Computed values

Task: estimate the r2SCAN meta-GGA result for Nb₂CAs MAX phase.
Answer: isotropic Poisson's ratio 0.249, elastic constant C33 373 GPa and elastic constant C44 170 GPa

Task: estimate the r2SCAN meta-GGA result for rock-salt niobium carbide.
Answer: isotropic Poisson's ratio 0.220, elastic constant C11 678 GPa and elastic constant C33 678 GPa
Experimentally, it has a Poisson's ratio of 0.229 and a C11 of 620 GPa (rock salt, single crystal).